an O vacancy holding one H in amorphous In-Al oxide (In:Al = 2:1), mean over sites
functional: HSE06 (relaxed in HSE06)
remark: a learned potential made the glass; not checked against measurements
minimum one-step migration barrier of H from a metal cation to a lattice oxygen, giving OH, in the +1 charge state: 1.10 eV

an O vacancy holding one H in amorphous In-Hf oxide (In:Hf = 5:1), mean over 3 sites with 3 In around the site
functional: HSE06
remark: a learned potential made the glass; not checked against measurements; in r2SCAN it would probably ionise first at some sites
minimum one-step migration barrier of H from a metal cation to a lattice oxygen, giving OH, in the +1 charge state: 1.10 eV

chlorine interstitial (Cl_i) in a-In-Ga-Zn-O with In:Ga:Zn = 1:4:1, avg. over sites
functional: DD-PBE0
remark: a learned potential made the glass; not checked against measurements; a lower hop is often missed; one hop doesn't show how mobile it is
lowest barrier to a single site-to-site hop of Cl, q = -1: 1.51 eV

an O vacancy in amorphous In-W-Zn oxide (In:W:Zn = 3:1:2), mean over sites
functional: HSE06 (relaxed in HSE06)
remark: a learned potential made the glass; not checked against measurements
minimum single-hop barrier for vacancy migration, q = +2: 0.66 eV

hydrogen interstitial (H_i) in a-In-Hf-Zn-O with In:Hf:Zn = 3:1:2, avg. over sites
functional: HSE06
remark: a learned potential made the glass; not checked against measurements; in r2SCAN it would probably ionise first at some sites
lowest barrier for a single H hop between metal atoms, charge state -1: 0.96 eV
minimum one-step migration barrier of H from a metal cation to a lattice oxygen, giving OH, in the -1 charge state: 1.07 eV

oxygen vacancy (V_O) in a-In$_{2}$O$_{3}$, mean value for 12 oxygen sites, each 4-fold coordinated by indium
functional: HSE06
remark: a learned potential made the glass; not checked against measurements
minimum single-hop barrier for vacancy migration, q = +2: 0.56 eV

single H substituting for one O in amorphous Sn–Zn oxide of composition Sn:Zn = 1:1, avg. over sites
functional: DD-PBE0
remark: a learned potential made the glass; not checked against measurements; in r2SCAN it would probably ionise first at some sites
minimum one-step migration barrier of H from a metal cation to a lattice oxygen, giving OH, in the +1 charge state: 0.96 eV

H_i in a-In-Ga-O (In:Ga = 1:5), avg. of 9 sites, 1 In + 1 Ga around the O of the OH group
functional: HSE06
remark: a learned potential made the glass; not checked against measurements
lowest one-hop O–O proton transfer barrier, q = +1: 0.74 eV

low-density a-InGaZnO$_{4}$ (5.24 g/cm³) with interstitial O, avg. over sites
functional: DD-PBE0
remark: a learned potential made the glass; not checked against measurements; it may sooner change its charge at most sites; a lower hop is often missed
lowest single-hop barrier (charge 0, the O-O bond passes to another pair of O): 1.59 eV

single H substituting for one O in amorphous In–Ta oxide of composition In:Ta = 5:1, avg. over sites
functional: HSE06 (relaxed in HSE06)
remark: a learned potential made the glass; not checked against measurements; in r2SCAN it would probably ionise first at some sites
lowest barrier for a single H hop between metal atoms, charge state +1: 1.18 eV
minimum one-step migration barrier of H from a metal cation to a lattice oxygen, giving OH, in the +1 charge state: 1.21 eV

hydrogen interstitial (H_i) in a-In-Al-Zn-O with In:Al:Zn = 3:1:2, avg. over sites
functional: HSE06 (relaxed in HSE06)
remark: a learned potential made the glass; not checked against measurements; in r2SCAN it would probably ionise first at some sites
lowest barrier for a single H hop between metal atoms, charge state -1: 0.75 eV

F_i in a-Ga-Zn-O (Ga:Zn = 1:5), mean over 5 sites with 2 Zn around the defect's anion
functional: HSE06
remark: a learned potential made the glass; not checked against measurements; a lower hop is often missed; one hop doesn't show how mobile it is
lowest barrier to a single site-to-site hop of F, q = -1: 0.84 eV

oxygen vacancy in amorphous In–Sn–O (In:Sn = 9:1), avg. over sites
functional: HSE06
remark: a learned potential made the glass; not checked against measurements
minimum single-hop barrier for vacancy migration, q = +2: 0.59 eV

O_i in a-In-Ga-O (In:Ga = 1:1), avg. over sites
functional: r2SCAN
remark: a learned potential made the glass; not checked against measurements; it may sooner change its charge at some sites; a lower hop is often missed
lowest single-hop barrier (charge -2, the spare oxide ion moves on): 0.85 eV

oxygen interstitial (O_i) in a-In-Ga-Zn-O with In:Ga:Zn = 2:3:1, avg. over sites
functional: HISS
remark: a learned potential made the glass; not checked against measurements; it may sooner change its charge at most sites; a lower hop is often missed
lowest single-hop barrier (charge 0, the O-O bond passes to another pair of O): 1.72 eV